First-principles data

Q: What does r²SCAN give for Ga on Si's site at the Si core of the 90° Shockley partial in SiC (space group F-43m) (Burgers vector 1/6⟨112⟩, line along ⟨110⟩, glide plane (111), core structure: glide set, with the double-period reconstruction, one defect per 12.3 Å of line)?
A: The distance between gallium and its closest atom in the bulk, charge -1 is 2.00 angstrom and the Löwdin atomic charge on Ga in the bulk (q = -1) is 0.53 e.

Task: estimate the r²SCAN result for Ga on In's site at the P core of the 90° Shockley partial in InP (space group F4̄3m, #216) (Burgers vector 1/6⟨112⟩, line along ⟨110⟩, glide plane (111), core structure: glide set, with the double-period reconstruction, one defect per 16.7 Å of line).
Answer: distance between gallium and its closest atom in the bulk, charge 0 2.40 angstrom, Löwdin atomic charge on Ga in the bulk (q = 0) 0.15 e and relaxation volume Ω_rel in the bulk for charge state 0 -12.1 Å3